monoclinic Cd₂Ag₄Ge₂SeSTe₆ (Pm, monoclinic) | HSE06 (remark: doubtful: it includes the strain energy of another functional's geometry) | energy of mixing from Ag2CdGeSeTe3 and Ag2CdGeSTe3 in the Ama2 structure: -0.376 meV/atom